Computed values

| Crystal | Space group | System | Theory | Remark | Result |
|---|---|---|---|---|---|
| Bi<sub>2</sub>VSbO<sub>8</sub> | I-4, No. 82 | - | r²SCAN | doubtful: two programs disagree under PBEsol | electron effective mass 2.29 m0 |
| RaAs<sub>2</sub>O<sub>6</sub> | P-31m, No. 162 | - | revPBE0 | - | calculated E<sub>g</sub> (direct) 6.294 eV |
| Zr2InN | R-3m | on the lattice of Ti2InN | SCAN | - | density of states N(E) averaged over approximately E<sub>F</sub> ± 0.2 eV 0.299 states/eV per atom; Fermi velocity averaged over the Fermi surface 5.133 10⁵ m/s |
| Zr2Nb2CN | P2/m | - | SG4 | - | ΔH<sub>f</sub> -0.91 eV/atom |
| FrAu<sub>2</sub>CuS<sub>2</sub> | C2/m, No. 12 | - | r²SCAN | - | a 9.441 Å; cell parameter along the b axis 6.399 Å; lattice parameter c 5.996 Å; calculated density 6.840 g/cm³; mean distance to the closest neighbouring atom 2.469 Å; conventional unit-cell parameter β 93.42 deg |
| AuAg2In | I4/mmm | - | mBEEF | - | atomic volume 18.2 Å3/atom |
| Ga<sub>4</sub>Al<sub>2</sub>BP<sub>7</sub> | R3m, No. 160 | - | r²SCAN | doubtful | c-axis κ<sub>lat</sub> at 300 K 13.26 W/m-K |
| Au<sub>3</sub>NbSeTe<sub>3</sub> | R3m, No. 160 | - | PBEsol | - | Debye temperature from elastic constants 161.7 K |
| Si2Ge3C | Imm2 | +0.5% biaxial strain in the (001) plane | r²SCAN | - | a 3.699 Å; cell parameter along the b axis 11.17 Å; lattice parameter c 5.222 Å; calculated density 4.402 g/cm³; mean distance to the closest neighbouring atom 2.145 Å; min. Ge–1NN distance 2.003 Å |
| Ag<sub>2</sub>CdSiS<sub>4</sub> | Pmn2<sub>1</sub>, No. 31 | shear strain of +2.4% between the [010] and [100] directions | PBEsol | without LO-TO splitting | ω<sub>max</sub>(Γ) 512 cm-1 |
| NbV<sub>2</sub>Pd<sub>3</sub> | P4/mmm, No. 123 | - | PBEsol | - | bulk modulus B 218 GPa |
| Cs<sub>2</sub>H<sub>2</sub>FCl<sub>3</sub> | Fmm2, No. 42 | under uniaxial strain of +2.4% in the [100] direction, other dimensions fixed | HSE06 | - | calculated E<sub>g</sub> (direct) 6.043 eV |
| Ba<sub>3</sub>Mg<sub>4</sub>O<sub>7</sub> | Immm, No. 71 | - | PBEsol | - | atomic volume 16.2 Å3/atom |
| ScPtBi | F-43m, No. 216 | - | PET-OMAD-S (machine-learned potential) | - | bulk modulus B 104 GPa |
| CsLiGeF6 | P312 | +3% biaxial strain in the (0001) plane, other dimensions held | SevenNet-l3i5 (machine-learned potential) | - | energy relative to the unstrained structure 5.638 meV/atom; average in-plane stress (tensile positive) 1.582 GPa |
| CsCl-type RhAl | - | under biaxial strain of -2% in the (111) plane | HSE06 | - | density of states N(E) averaged over approximately E<sub>F</sub> ± 0.2 eV 0.167 states/eV per atom; Fermi velocity averaged over the Fermi surface 8.022 10⁵ m/s; energy relative to the unstrained structure 13.87 meV/atom; average in-plane stress (tensile positive) -8.848 GPa |